{"compound": "C12H10O2", "space_group": "P-1", "method": "r²SCAN+rVV10", "m*_DOS (electrons) [m₀]": 4.6, "effective density of states for electrons at room temperature [per cm³]": 2.5e+20, "energy difference between the first and second conduction bands [eV]": 0.07, "hole effective mass mp* [m₀]": 9.5, "hole density-of-states effective mass [m₀]": 8.8, "NV (300 K) [per cm³]": 6.5e+20}
{"compound": "ordered FeAs0.5P1.5", "space_group": "Pm", "system": "Mössbauer signal from 57Fe nuclei", "method": "DFT-r2SCAN", "average isomer shift relative to α-Fe [mm/s]": 0.09}
{"compound": "Pt4Pd2Ca2P", "space_group": "I4/mmm", "method": "DFT-r2SCAN", "Re(ε) at 633 nm": 0.22, "imaginary part of the dielectric function at 633 nm": 17}
{"compound": "NaSH", "space_group": "P21/m", "method": "DFT-r2SCAN", "elastic constant C46 [GPa]": 2.9}